Simulation summary

At the r2SCAN meta-GGA level, CoIn₄ in Im3̄m shows an imaginary part of the interband dielectric function at 3 eV of 11 and an imaginary part of the interband dielectric function at 5 eV of 4.8.
At the r2SCAN meta-GGA level, CrMn2Ir in P4/mmm shows an imaginary part of the interband dielectric function at 0.5 eV of 19, an imaginary part of the interband dielectric function at 0.75 eV of 19, an imaginary part of the interband dielectric function at 1 eV of 25, an imaginary part of the interband dielectric function at 1.25 eV of 31, an imaginary part of the interband dielectric function at 1.5 eV of 23 and an imaginary part of the interband dielectric function at 2 eV of 21.